Calculated properties

Crystal & Space group & Case & Theory & E_vac − E_CBM [eV] \\
\hline
orthorhombic Si2CGe & Fmm2, No. 42 & (110) face, slab thickness = 8.1 Å & HSE06 & 4.46 \\
monoclinic magnesium tungstate & - & (001) face, slab thickness = 4.9 Å & PBE0@PBE & 2.32 \\